DFT results

Within HSE, hexagonal ScBrCl in No. 186 is found to have a calculated smallest direct band-gap energy Eg,dir of 1.56 eV.
Within HSE, SrB6O10 in P21 is found to have a calculated smallest direct band-gap energy Eg,dir of 9.05 eV, a mass density of 3.81 g/cm³ and a signed distance to the hull of all other phases (positive above) of 75 meV atom⁻¹.
monoclinic Pb5SnO8 in No. 10 was studied in HSE, where its calculated smallest direct band-gap energy Eg,dir equals 2.46 eV.
tetragonal AgAl3As2Se2 in No. 115 was studied in HSE, where its calculated smallest direct band-gap energy Eg,dir equals 2.07 eV.
tetragonal CuAlSnGeAs4 in No. 82 (non-spin-polarized) was studied in r²SCAN, where its calculated smallest direct band-gap energy Eg,dir equals 0.36 eV.
Within r²SCAN+rVV10, trigonal Zn3O2S in No. 143 is found to have a calculated smallest direct band-gap energy Eg,dir of 0.82 eV.
monoclinic Zr2SiO6 in No. 15 was studied in r²SCAN, where its calculated smallest direct band-gap energy Eg,dir equals 4.53 eV.
monoclinic Sr3Y2Sb4 in No. 15 was studied in r²SCAN, where its calculated smallest direct band-gap energy Eg,dir equals 0.66 eV.